First-principles data

Within ωB97M-V//ωB97X-D3(BJ), the gas-phase dissociation HNMe2⁺ → NMe2 + H⁺ (parent molecule: dimethylamine) (remark: not checked against measurements) is found to have an energy change on dissociation at 0 K of 9.18 eV. Within ωB97M-V//ωB97X-D3(BJ), the gas-phase dissociation ZnH(SiMe3)⁻ → Zn(SiMe3)⁻ + H (remark: not checked against measurements; the ion is at best metastable) is found to have an energy change on dissociation at 0 K of 2.21 eV.